a-Si₂N₂O surface with 1.7 NH₂ nm⁻², 3.4 OH nm⁻² and 3.4 NH nm⁻², reaction N-H* + Ge2H6 → N-GeH3* + GeH4, 1.18 nm² supercell, gas pressure 10 Pa; transition-state theory on optB88-vdW//r²SCAN+rVV10 (remark: r2SCAN+rVV10 missed its lab check on sticking probabilities; a higher saddle may lie on the way; an approximate top, which may be no true saddle; its edge-sharing tetrahedra may be unusually reactive; one patch of a glass that a learned potential made; the slab has a lower form; with estimated vibrations); common logarithm of the net per-site reaction rate in s⁻¹ at 150 °C, competition from other reactions ignored: -13.5; common logarithm of the net per-site reaction rate in s⁻¹ at 250 °C, competition from other reactions ignored: -10.9; common logarithm of the net per-site reaction rate in s⁻¹ at 350 °C, competition from other reactions ignored: -9.2; common logarithm of the net per-site reaction rate in s⁻¹ at 450 °C, competition from other reactions ignored: -7.9
bare Mo(110), reaction [C4H9S]* + MoO2(acac)2 → acac* + [C4H9S]MoO2(acac) (MoO2(acac)2 = bis(acetylacetonato)dioxomolybdenum) at a full inhibitor layer of butanethiol (bound by BuSH → C4H9S* + ½ H2; 5.9 per nm²), 1.54 nm² cell, gas at 10 Pa; transition-state theory on r²SCAN+rVV10 (remark: not checked against measurements; a structure isn't fully relaxed; from a constrained structure, not a true saddle; its electronic state is in doubt; the final products' energy is unknown; with estimated vibrations); common logarithm of the net per-site reaction rate in s⁻¹ at 150 °C, competition from other reactions ignored: -72.7; common logarithm of the net per-site reaction rate in s⁻¹ at 250 °C, competition from other reactions ignored: -59.8; common logarithm of the net per-site reaction rate in s⁻¹ at 350 °C, competition from other reactions ignored: -51.1
amorphous Si₃N₄ with 4.3×10¹⁴ cm⁻² NH₂ and 4.3×10¹⁴ cm⁻² NH, reaction N-H* + MoO2Br2 → N-MoO2Br* + HBr at a full inhibitor layer of acetic acid (bound by AcOH + NH2* → C2H3O2* + NH3; 4.3 per nm²), 1.16 nm² supercell, gas pressure 10 Pa; transition-state theory on r²SCAN+rVV10 (remark: not checked against measurements; its edge-sharing tetrahedra may be unusually reactive; one patch of a glass that a learned potential made; the slab has a lower form; with estimated vibrations); common logarithm of the net per-site reaction rate in s⁻¹ at 250 °C, competition from other reactions ignored: -5.2; common logarithm of the net per-site reaction rate in s⁻¹ at 400 °C, competition from other reactions ignored: -4.2; common logarithm of the net per-site reaction rate in s⁻¹ at 550 °C, competition from other reactions ignored: -3.5
bare W(110), reaction [C4H10N]* + HfCp(NMe2)3 → NMe2* + [C4H10N]Hf(C5H5)(NMe2)2 (HfCp(NMe2)3 = (cyclopentadienyl)tris(dimethylamido)hafnium) at a full inhibitor layer of butylamine (bound by BuNH2 → C4H10N* + ½ H2; 6.1 per nm²), less one molecule per cell,, 1.48 nm² cell, gas at 10 Pa; transition-state theory on rev-vdW-DF2//r²SCAN+rVV10 (remark: not checked against measurements; from a constrained structure, not a true saddle; the final products' energy is unknown; with estimated vibrations); common logarithm of the net per-site reaction rate in s⁻¹ at 150 °C, competition from other reactions ignored: -97.3; common logarithm of the net per-site reaction rate in s⁻¹ at 250 °C, competition from other reactions ignored: -80.1; common logarithm of the net per-site reaction rate in s⁻¹ at 350 °C, competition from other reactions ignored: -68.4
amorphous SiO2 with 4.1 OH per nm², reaction O-H* + SiH2I2 → O-SiH2I* + HI, 1.45 nm² cell, gas at 10 Pa; transition-state theory on HSE06-D3(BJ)//r²SCAN+rVV10 (remark: r2SCAN+rVV10 missed its lab check on sticking probabilities; one patch of a glass that a learned potential made; the slab has a lower form); common logarithm of the net per-site reaction rate in s⁻¹ at 150 °C, competition from other reactions ignored: -2.8; common logarithm of the net per-site reaction rate in s⁻¹ at 250 °C, competition from other reactions ignored: -2.5; common logarithm of the net per-site reaction rate in s⁻¹ at 350 °C, competition from other reactions ignored: -2.3; common logarithm of the net per-site reaction rate in s⁻¹ at 450 °C, competition from other reactions ignored: -2.1
amorphous HfO₂ film surface with an areal OH density of 6.7/nm², reaction BCl3 → BCl2* + Cl*, 1.19 nm² supercell, gas pressure 10 Pa; transition-state theory on ωB97M-V//r²SCAN+rVV10 (remark: r2SCAN+rVV10 missed its lab check on sticking probabilities; includes a surface proton's move; one patch of a glass that a learned potential made; other bonds change too; the product can fall back, so it assumes a further step that takes 1 s); common logarithm of the net per-site reaction rate in s⁻¹ at 150 °C, competition from other reactions ignored: -0.3; common logarithm of the net per-site reaction rate in s⁻¹ at 250 °C, competition from other reactions ignored: -0.1; common logarithm of the net per-site reaction rate in s⁻¹ at 350 °C, competition from other reactions ignored: 0.0; common logarithm of the net per-site reaction rate in s⁻¹ at 450 °C, competition from other reactions ignored: 0.1
m-ZrO₂(1̄11) hydroxylated with 4.5 bridging OH nm⁻², reaction Mo(MeCp)(CO)2(NO) → Mo(MeCp)(CO)(NO)* + CO (Mo(MeCp)(CO)2(NO) = dicarbonyl(methylcyclopentadienyl)(nitrosyl)molybdenum), 1.33 nm² supercell, gas pressure 10 Pa; transition-state theory on optB88-vdW//r²SCAN+rVV10 (remark: r2SCAN+rVV10 missed its lab check on sticking probabilities; a lower path may exist); common logarithm of the net per-site reaction rate in s⁻¹ at 150 °C, competition from other reactions ignored: -1.3; common logarithm of the net per-site reaction rate in s⁻¹ at 250 °C, competition from other reactions ignored: -1.5; common logarithm of the net per-site reaction rate in s⁻¹ at 350 °C, competition from other reactions ignored: -1.6; common logarithm of the net per-site reaction rate in s⁻¹ at 450 °C, competition from other reactions ignored: -1.6
amorphous Al₂O₃ film surface with an areal OH density of 7.2/nm², reaction O-[C4H12NSi]* + AlMe2(OiPr) → O-AlMe(OiPr)* + [C4H12NSi]Me (AlMe2(OiPr) = isopropoxodimethylaluminium) at a full inhibitor layer of bis(dimethylamino)dimethylsilane (bound by SiMe2(NMe2)2 + H* → SiC4H12N* + C2H7N; 1.8 per nm²), 1.11 nm² supercell, gas pressure 10 Pa; transition-state theory on HSE06-D3(BJ)//r²SCAN+rVV10 (remark: not checked against measurements; one patch of a glass that a learned potential made; the slab has a lower form; with estimated vibrations); common logarithm of the net per-site reaction rate in s⁻¹ at 150 °C, competition from other reactions ignored: -19.0; common logarithm of the net per-site reaction rate in s⁻¹ at 250 °C, competition from other reactions ignored: -12.9; common logarithm of the net per-site reaction rate in s⁻¹ at 350 °C, competition from other reactions ignored: -10.5
bare copper(111), reaction HfCp(NMe2)3 → Hf(C5H5)(NMe2)2* + NMe2* (HfCp(NMe2)3 = (cyclopentadienyl)tris(dimethylamido)hafnium) at a full inhibitor layer of diethyl sulfide (bound by Et2S → C4H9S* + ½ H2; 2.7 per nm²), less one molecule per cell,, 1.48 nm² supercell, gas pressure 10 Pa; transition-state theory on r²SCAN+rVV10 (remark: not checked against measurements; an unconfirmed saddle; the inhibitors move aside, over an unknown barrier; the product can fall back, so it assumes a further step that takes 1 s; with estimated vibrations); common logarithm of the net per-site reaction rate in s⁻¹ at 150 °C, competition from other reactions ignored: -17.5; common logarithm of the net per-site reaction rate in s⁻¹ at 250 °C, competition from other reactions ignored: -17.5; common logarithm of the net per-site reaction rate in s⁻¹ at 350 °C, competition from other reactions ignored: -17.4
Cu₂O(100) with 5.6×10¹⁴ cm⁻² bridging OH (copper native oxide model), reaction O-H* + Ru(tmm)(CO)3 → O-Ru(CO)3(tmm·H)* (Ru(tmm)(CO)3 = tricarbonyl(trimethylenemethane)ruthenium) at a full inhibitor layer of ethanol (bound by EtOH + OH* → C2H5O* + H2O; 5.6 per nm²), less one molecule per cell,, 1.43 nm² supercell, gas pressure 10 Pa; transition-state theory on HSE06-D3(BJ)//r²SCAN+rVV10 (remark: not checked against measurements; the product can fall back, so it assumes a further step that takes 1 s; with estimated vibrations); common logarithm of the net per-site reaction rate in s⁻¹ at 150 °C, competition from other reactions ignored: -27.3; common logarithm of the net per-site reaction rate in s⁻¹ at 250 °C, competition from other reactions ignored: -24.7; common logarithm of the net per-site reaction rate in s⁻¹ at 350 °C, competition from other reactions ignored: -22.9
bare ruthenium(0001), reaction Hf(NMe2)4 → Hf(NMe2)3* + NMe2* (Hf(NMe2)4 = tetrakis(dimethylamido)hafnium) at a full inhibitor layer of butanoic acid (bound by nPrCOOH → C4H7O2* + ½ H2; 6.3 per nm²), 1.57 nm² supercell, gas pressure 10 Pa; transition-state theory on r²SCAN+rVV10 (remark: not checked against measurements; a structure isn't fully relaxed; a surface atom is drawn up, over an unknown barrier; from a constrained structure, not a true saddle; the final products' energy is unknown; the inhibitors move aside, over an unknown barrier; with estimated vibrations); common logarithm of the net per-site reaction rate in s⁻¹ at 150 °C, competition from other reactions ignored: -88.3; common logarithm of the net per-site reaction rate in s⁻¹ at 250 °C, competition from other reactions ignored: -72.7; common logarithm of the net per-site reaction rate in s⁻¹ at 350 °C, competition from other reactions ignored: -62.1
clean Si₀.₅Ge₀.₅(100)-p(2×2) with buckled dimers, reaction SiCl4 → SiCl3* + Cl*, 1.22 nm² supercell, gas pressure 10 Pa; transition-state theory on r²SCAN+rVV10 (remark: this method missed its lab check on sticking probabilities; a by-product's leaving isn't counted; a lower path may exist; one random arrangement of the alloy; the saddle covers only part of the step; with estimated vibrations); common logarithm of the net per-site reaction rate in s⁻¹ at 150 °C, competition from other reactions ignored: -0.2; common logarithm of the net per-site reaction rate in s⁻¹ at 250 °C, competition from other reactions ignored: 0.1; common logarithm of the net per-site reaction rate in s⁻¹ at 350 °C, competition from other reactions ignored: 0.3; common logarithm of the net per-site reaction rate in s⁻¹ at 450 °C, competition from other reactions ignored: 0.4
bare Co(0001), reaction Ru(EtCp)2 → C14H17Ru* + H* (by C-H scission; Ru(EtCp)2 = bis(ethylcyclopentadienyl)ruthenium) at a full inhibitor layer of ethanol (bound by EtOH → C2H5O* + ½ H2; 5.4 per nm²), less one molecule per cell,, 1.47 nm² cell, gas at 10 Pa; transition-state theory on optB88-vdW//r²SCAN+rVV10 (remark: not checked against measurements; an unconfirmed saddle; assumes that the H is carried off; the reference layer relaxed to a lower form; with estimated vibrations); common logarithm of the net per-site reaction rate in s⁻¹ at 150 °C, competition from other reactions ignored: -8.9; common logarithm of the net per-site reaction rate in s⁻¹ at 250 °C, competition from other reactions ignored: -7.4; common logarithm of the net per-site reaction rate in s⁻¹ at 350 °C, competition from other reactions ignored: -6.4
amorphous InGaZnO₄ film surface with an areal OH density of 6.9/nm², reaction O-[C3H9Si]* + HfCl4 → O-HfCl3* + [C3H9Si]Cl at a full inhibitor layer of (dimethylamino)trimethylsilane (bound by SiMe3(NMe2) + H* → SiC3H9* + C2H7N; 3.4 per nm²), 1.16 nm² supercell, gas pressure 10 Pa; transition-state theory on r²SCAN+rVV10 (remark: not checked against measurements; one patch of a glass that a learned potential made; the slab has a lower form; with estimated vibrations); common logarithm of the net per-site reaction rate in s⁻¹ at 150 °C, competition from other reactions ignored: -20.0; common logarithm of the net per-site reaction rate in s⁻¹ at 250 °C, competition from other reactions ignored: -16.6; common logarithm of the net per-site reaction rate in s⁻¹ at 350 °C, competition from other reactions ignored: -14.3
bare TiN(100), reaction Ru(tmm)(CO)3 → Ru(tmm)(CO)2* + CO* (Ru(tmm)(CO)3 = tricarbonyl(trimethylenemethane)ruthenium) at a full inhibitor layer of pivalic acid (bound by tBuCOOH → C5H9O2* + ½ H2; 3.9 per nm²), 1.78 nm² cell, gas at 10 Pa; transition-state theory on r²SCAN+rVV10 (remark: not checked against measurements; from a constrained structure, not a true saddle; its electronic state is in doubt; the final products' energy is unknown; the reference layer relaxed to a lower form; with estimated vibrations); common logarithm of the net per-site reaction rate in s⁻¹ at 150 °C, competition from other reactions ignored: -67.3; common logarithm of the net per-site reaction rate in s⁻¹ at 250 °C, competition from other reactions ignored: -54.9; common logarithm of the net per-site reaction rate in s⁻¹ at 350 °C, competition from other reactions ignored: -46.5
amorphous TiO₂ film surface with an areal OH density of 4.1/nm², reaction O-H* + Hf(MeCp)2Me2 → O-Hf(MeCp)Me2* + MeCpH (Hf(MeCp)2Me2 = dimethylbis(methylcyclopentadienyl)hafnium), 1.46 nm² supercell, gas pressure 10 Pa; transition-state theory on r²SCAN+rVV10 (remark: this method missed its lab check on sticking probabilities; an upper limit; one patch of a glass that a learned potential made; with estimated vibrations); common logarithm of the net per-site reaction rate in s⁻¹ at 150 °C, competition from other reactions ignored: -0.4; common logarithm of the net per-site reaction rate in s⁻¹ at 250 °C, competition from other reactions ignored: -0.8; common logarithm of the net per-site reaction rate in s⁻¹ at 350 °C, competition from other reactions ignored: -1.1; common logarithm of the net per-site reaction rate in s⁻¹ at 450 °C, competition from other reactions ignored: -1.3
model native oxide of W: a-WO₃, 4.1 OH nm⁻², reaction Hf(MeCp)2Me2 → Hf(MeCp)2Me* + Me* (Hf(MeCp)2Me2 = dimethylbis(methylcyclopentadienyl)hafnium), 1.46 nm² supercell, gas pressure 10 Pa; transition-state theory on optB88-vdW//r²SCAN+rVV10 (remark: r2SCAN+rVV10 missed its lab check on sticking probabilities; one patch of a glass that a learned potential made; the product can fall back, so it assumes a further step that takes 1 s; with estimated vibrations); common logarithm of the net per-site reaction rate in s⁻¹ at 150 °C, competition from other reactions ignored: 2.1; common logarithm of the net per-site reaction rate in s⁻¹ at 250 °C, competition from other reactions ignored: -0.6; common logarithm of the net per-site reaction rate in s⁻¹ at 350 °C, competition from other reactions ignored: -2.9; common logarithm of the net per-site reaction rate in s⁻¹ at 450 °C, competition from other reactions ignored: -4.6
hexagonal La₂O₃(0001) surface with a hydroxyl density of 10.0 OH/nm², reaction SiMe3(NMe2) → SiMe3* + NMe2* (with further changes of bonds; SiMe3(NMe2) = (dimethylamino)trimethylsilane), 1.20 nm² supercell, gas pressure 10 Pa; transition-state theory on r²SCAN+rVV10 (remark: this method missed its lab check on sticking probabilities; other bonds change too; the slab has a lower form; the surface has many forms, and lower ones may exist; with estimated vibrations); common logarithm of the net per-site reaction rate in s⁻¹ at 150 °C, competition from other reactions ignored: -7.2; common logarithm of the net per-site reaction rate in s⁻¹ at 250 °C, competition from other reactions ignored: -6.4; common logarithm of the net per-site reaction rate in s⁻¹ at 350 °C, competition from other reactions ignored: -5.9; common logarithm of the net per-site reaction rate in s⁻¹ at 450 °C, competition from other reactions ignored: -5.6
native oxide of molybdenum, modeled as amorphous MoO₃ with 4.1 OH per nm², reaction aniline → C6H7N(H)* (in which the surface's O-H bond parts, with what it took from the surface in brackets), 1.46 nm² supercell, gas pressure 10 Pa; transition-state theory on HSE06-D3(BJ)//r²SCAN+rVV10 (remark: r2SCAN+rVV10 missed its lab check on sticking probabilities; an electron probably moves on adsorption; no saddle was found; one patch of a glass that a learned potential made; the adsorbed molecule is an ion; the product can fall back, so it assumes a further step that takes 1 s); common logarithm of the net per-site reaction rate in s⁻¹ at 150 °C, competition from other reactions ignored: -1.7; common logarithm of the net per-site reaction rate in s⁻¹ at 250 °C, competition from other reactions ignored: -4.0; common logarithm of the net per-site reaction rate in s⁻¹ at 350 °C, competition from other reactions ignored: -5.6; common logarithm of the net per-site reaction rate in s⁻¹ at 450 °C, competition from other reactions ignored: -6.8